Calculated properties

r²SCAN+rVV10 gives orthorhombic C10H13Br2N (space group Fdd2) an E above hull of 186 meV/atom, an E_coh of 4.50 eV/atom and a theoretical density of 1.89 g/cc.
r²SCAN gives tetragonal In1 Sc2 Zn2 (space group P4/mbm) a Sc 3d partial density of states at the Fermi level per eV per Sc atom of 0.99, a Zn 3d partial density of states at the Fermi level per eV per Zn atom of 0.016, an In 5s partial density of states at the Fermi level per eV per In atom of 0.020 and an In 5p partial density of states at the Fermi level per eV per In atom of 0.22.
r²SCAN gives V3Cr2B6 (space group Cmmm) a Re ε_r at 633 nm wavelength of 1.3 and an optical dielectric constant (imaginary part, 633 nm) of 20.
r²SCAN+U predicts that Li5NiOF5 (space group P4/mmm) has a m_e* of 24.00 m_0.
r²SCAN+rVV10 predicts that triclinic Ag2 Br8 K1 Re1 (space group P-1) has a V_zz at the K nucleus of -1.70 ×10²¹ V/m², an electric field gradient asymmetry η at the potassium nucleus of 0.26, a K quadrupolar coupling magnitude of 2.49 MHz, a highest zero-field quadrupole resonance frequency of the K nuclei of 1.26 MHz, a V_zz at the Ag nucleus of -4.49 ×10²¹ V/m² and an electric field gradient asymmetry η at the silver nucleus of 0.40.
r²SCAN gives Hf3TaC2As2 (space group P3m1) a V_zz at the Ta nucleus of -6.00 ×10²¹ V/m², an electric field gradient asymmetry η at the tantalum nucleus of 0.00, a Ta quadrupolar coupling magnitude of 460 MHz and a highest zero-field quadrupole resonance frequency of the Ta nuclei of 98.5 MHz.
r²SCAN gives monoclinic Bi1 F1 O2 Sr1 (space group P21/m) a calculated direct gap E_g,dir with spin-orbit coupling included of 3.49 eV.
r²SCAN+rVV10 predicts that PaP2O6F2 (space group P-3m1) has an electron density-of-states effective mass of 9.6 m_0, an effective conduction band density of states (300 K) of 7.5e+20 per cm³, an energy separation to the next conduction band of the same spin of 0.00 eV, an opposite-spin CB edge relative to the overall CB minimum of 0.31 eV, a DOS effective mass m*_DOS (holes) of 21 m_0 and a 300 K effective density of valence-band states N_V of 2.4e+21 per cm³.
r²SCAN gives monoclinic Ag1 Np1 O6 Sr2 (space group C2/m) a conduction-band effective mass along b of 1.8 m_0 and a m_e* along c of 13 m_0.
r²SCAN+rVV10 gives C5H8N4OS (space group P21/c) a N 2p electron count per atom (filled states) of 3.8, a centre of gravity of the occupied N 2p states with respect to the top of the valence band of -5.53 eV, a S 3p electron count per atom (filled states) of 3.9 and a centre of gravity of the occupied S 3p states with respect to the top of the valence band of -3.80 eV.
r²SCAN predicts that LaRh4Se8 (space group R-3m) has an absorption cross section per unit volume of a small sphere in water from 400 to 700 nm of 12 μm²/μm³ and an absorption cross section per unit volume of a small sphere in water from 700 to 1350 nm of 2.2 μm²/μm³.
r²SCAN gives monoclinic Ba2 O7 V2 (space group C2/m) a Ba 5p electron count per atom (filled states) of 5.9, a centre of gravity of the occupied Ba 5p states with respect to the top of the valence band of -9.98 eV, a V 3d electron count per atom (filled states) of 3.0, a centre of gravity of the occupied V 3d states with respect to the top of the valence band of -2.73 eV, an O 2p electron count per atom (filled states) of 4.9 and a centre of gravity of the occupied O 2p states with respect to the top of the valence band of -1.70 eV.
r²SCAN+rVV10 predicts that triclinic C11H12AgBrN2 (space group P-1) has a second-order elastic constant C45 of 0.2 GPa, a second-order elastic constant C46 of -0.3 GPa and a second-order elastic constant C56 of 0.9 GPa.
r²SCAN predicts that tetragonal As1 Cu1 Ge1 Zr1 (space group P4/nmm) has a shear modulus of 65.1 GPa, a Young's modulus of 167 GPa, a Poisson's ratio of 0.28, a theoretical density of 7.53 g/cc, a B of 126 GPa and an A_U of 0.19.
r²SCAN gives zircon-type YVO4 a m_e* of 1.20 m_0.
r²SCAN predicts that Ti6SnSb (space group Pm-3) has a reflectivity (450 nm) of 48 %, a reflectivity (550 nm) of 55 %, a reflectivity (633 nm) of 56 % and a reflectivity (650 nm) of 57 %.